First-principles data

crystal & symmetry & system & functional & RMS displacement of Cu along one axis at 0 K (r2SCAN+U) [angstrom] & RMS displacement of Cu along one axis at 298 K (r2SCAN+U) [angstrom] \\
\hline
Gd3CuO6 & P-1 & element: Cu & harmonic phonons (r2SCAN+U, with PBEsol's Born charges) & 0.0363 & 0.065 \\